Simulation summary

Compound & Space group & System & Theory & Remark & Result \\
\hline
Nb3Se2 & I4/mmm & - & SCAN+rVV10 & - & formation energy from the elements -0.69 eV/atom \\
WGa & Cmcm & - & MACE-MPA-0 (machine-learned potential) & - & lowest optical phonon frequency at Γ (imaginary shown as negative) -55.28 cm^-1 \\
Zr2WSi6 & C222 & on the lattice of Ta2WSi6 & vdW-DF2 & - & DOS near E_F (about ±0.2 eV) 0.227 states/eV per atom \\
VTlF₃ (vanadium thallium fluoride) & Pm3̄m & - & GGA-PBEsol & - & net magnetization 0.00 μ_B/atom \\
C3 Hf1 Si2 & P3m1 & - & LAK & - & hole conductivity effective mass (directional harmonic mean) 2.104 m_0 \\
La2NiGa & P4/mmm & - & HSE06 & - & computed energy gap 0.00 eV \\
IrSi₂ (iridium silicide) & Fm3̄m & - & HISS & - & computed energy gap 0.00 eV \\
As1 Ga3 P1 Sb1 & P3m1 & - & PET-MAD-S 1.6 (machine-learned potential) & - & lowest optical phonon frequency at Γ (imaginary shown as negative) 52.88 cm^-1; average κ_L at room temperature 21.14 W/(m·K); phonon thermal conductivity κ_ph in the plane normal to c at room temperature 23.18 W/(m·K); lattice thermal conductivity in the c direction at room temperature 17.06 W/(m·K); κ_l,avg (300 K, no isotope scattering) 21.61 W/(m·K) \\
LaNiO3 & R-3c & - & MS0 & doubtful & formation energy from the elements -2.52 eV/atom \\
intermetallic Ti₃HfCu₂ & P4/mmm & - & PET-OMat-S (machine-learned potential) & - & Voigt–Reuss–Hill shear modulus 43.36 GPa; Hill Young's modulus E_H 115.4 GPa; elastic modulus C11 156.1 GPa; elastic modulus C12 80.30 GPa; elastic modulus C13 102.9 GPa; elastic modulus C33 134.5 GPa \\
Al4 As1 P3 & R3m & (0001) plane strained biaxially by -0.5% & r²SCAN & - & a-axis lattice constant 3.885 Å; lattice parameter c 38.36 Å; ρ_calc 2.739 g/cm3; nearest-neighbor distance averaged over all atoms 2.376 Å; d_min(P–first shell) 2.368 Å; maximum distance from P to its first-shell neighbors 2.376 Å \\
As2 Gd6 P1 Sb3 & C2/m & - & GGA-PBEsol & - & DOS near E_F (about ±0.4 eV) 0.291 states/eV per atom; spin polarisation near the Fermi level -24.60 %; Voigt–Reuss–Hill shear modulus 41.93 GPa; Hill Young's modulus E_H 104.9 GPa; largest single-site spin moment (m_max) 6.963 Bohr magnetons; VRH Poisson's ratio 0.251 \\